DFT results

formula & case & functional & remark & transition-state energy relative to that on the clean surface, both referenced to the gas phase [eV] \\
\hline
reaction Ru(PhEt)(chd)* → Ru(chd)* + PhEt* on Ru(10-15) precovered with 5.9 NH per nm² & 1.69 nm² cell, PhEt: ethylbenzene, chd: 1,3-cyclohexadiene & RPBE//rev-vdW-DF2 & the layer rearranges into a higher form than its reference, and a lower one may exist; the search may have missed a lower arrangement of the layer; the clean surface's value is doubtful & 3.41 \\
the reaction MoCl5* + B* → MoCl4* + BCl* on Mo(321) precovered with 16.2 B per nm² & 1.11 nm² cell & r2SCAN+rVV10//rev-vdW-DF2 & the same calculation in rev-vdW-DF2 missed its lab check on clean surfaces' barriers; the search may have missed a lower arrangement of the layer; the clean surface was searched harder than the layer & 3.06 \\